First-principles data

According to DFT (r2SCAN), substitutional molybdenum on the chromium site (MoCr) in rubidium chromium oxide Rb3CrO8 (space group I-42m, No. 121) (1/4 substitution) has a substitution energy of -0.26 eV.

According to HISS, Rb substituting for Fr in FrLiMgTe2 (space group I-4m2) (1 in 5) has a calculated widest gap near the Fermi level of 3.465 eV and a calculated gap between filled and empty levels of 3.465 eV.

At the hybrid DFT (HSE06) level, the (11-20) surface of ordered CdS0.4Se0.6 (space group R3m, No. 160) (4.2 Å thick) shows a surface energy of 0.27 J/m2.

At the r²SCAN+D4+SOC level, Al2BP2As (space group I-4m2, No. 119) shows a hole mass (harmonic mean over directions) of 0.301 m_e.

According to DFT (r2SCAN), the (100) surface of intermetallic Nb2WMo4 (space group Fmm2, No. 42) (6.3 Å thick) has a density of states within about 0.2 eV of the Fermi level of 1.053 states/eV per atom.

According to DFT-LDA, the (10-10) surface of indium aluminum arsenide In2AlAs3 (space group P63mc, No. 186) (7.3 Å thick) has an electron affinity of 4.07 eV.

According to DFT (r2SCAN), Ag substituting for Li (next to 4 Li and 4 Ni) in Li2NiIn (space group F-43m) (1 in 16) has a lattice constant a of 6.164 Å, a mean distance from the doped site to its 8 nearest neighbours of 2.667 Å and a change in volume per atom of 0.325 %.

At the vdW-DF level, the strontium nickel arsenide SrNiAs2 (space group Cmcm, No. 63) (remark: doubtful) shows a density of states within about 0.2 eV of the Fermi level of 0.331 states/eV per atom.

According to DFT (PBEsol), hcp Ag (space group P63/mmc, No. 194) has a density of states within about 0.4 eV of the Fermi level of 0.289 states/eV per atom.

According to DFT-LDA, a neutral germanium vacancy (VGe) (site 8 of 11) in ordered Sn0.0625Ge0.9375 (space group Amm2, No. 38) (32-site supercell, μ_Sn at the Sn-rich limit) (remark: doubtful) has a formation energy of 2.48 eV.

At the HISS level, the (11-20) surface of cesium lithium iridium bromide Cs2LiIrBr6 (space group P-3m1, No. 164) (11.2 Å thick) shows a calculated smallest direct gap of 3.629 eV.

At the HSE03 level, the (010) surface of intermetallic LaCo2Ga5 (space group Immm, No. 71) (13.7 Å thick) shows a calculated band gap of 0.00 eV.

According to DFT (r2SCAN), a neutral cadmium vacancy (VCd) (site 2 of 4) in Cd2ZnSSe2 (space group Pm, No. 6) (48-atom cell, μi = μi(pure element)) has a formation energy of 3.45 eV.

At the HSE12 level, ordered In0.75Ga0.25As0.75Sb0.25 (space group Pmm2, No. 25) shows a calculated widest gap near the Fermi level of 0.457 eV and a calculated gap between filled and empty levels of 0.457 eV.

At the DFT (PBEsol) level, the (10-10) surface of intermetallic MnAl5 (space group P-62m, No. 189) (4.0 Å thick) (remark: doubtful) shows a work function of 4.27 eV.

At the hybrid DFT (HSE06) level, the (11-20) surface of intermetallic Mg4IrPdIn2 (space group P-6m2, No. 187) (6.9 Å thick) (remark: doubtful: it includes the strain energy of another functional's geometry) shows a surface energy of 1.03 J/m2.